DFT results

Q: What does DD-RSH-CAM give for the point defect Rh(Al) in sapphire (alumina) (remark: further charges may be stable)?
A: The emission width at 300 K (hole capture at charge -1) is 0.90 eV.

Q: What does r²SCAN with HSE06 band edges give for the point defect V(O) in tetragonal scheelite lutetium niobate (remark: further charges may be stable)?
A: The emission width at 300 K (hole capture at charge +1) is 0.65 eV.

Task: estimate the r²SCAN+rVV10 with HSE06 band edges result for the point defect V(Sr) in rhombohedral SrLaSbTe [R3m, no. 160].
Answer: emission width at 300 K (hole capture at charge +1) 0.29 eV

Task: estimate the r²SCAN with HSE06 band edges result for the point defect Li(Be) in barylite-1O (BaBe2Si2O7).
Answer: emission width at 300 K (electron capture at charge 0) 0.82 eV

Task: estimate the r²SCAN with HSE06 band edges result for La on Ba's site in BaTi2F10 [C2/c] (remark: further charges may be stable; Its formation energy is below zero at every Fermi level, so either the crystal takes up this defect in bulk, or a competing phase that would limit it isn't listed).
Answer: emission width at 300 K (hole capture at charge 0) 0.74 eV

Task: estimate the r²SCAN+rVV10 with HSE06 band edges result for the point defect V(B) in h-boron nitride.
Answer: emission width at 300 K (electron capture at charge 0) 0.53 eV

Q: What does HSE06 give for the point defect W(Hf) in orthorhombic hafnium oxide (HfO2) [Pca21, no. 29] (remark: further charges may be stable)?
A: The emission width at 300 K (hole capture at charge 0) is 0.66 eV.

Q: What does r²SCAN with HSE06 band edges give for Sb on Te's site in BaGeTeO6 [P312] (remark: further charges may be stable)?
A: The emission width at 300 K (electron capture at charge 0) is 0.82 eV.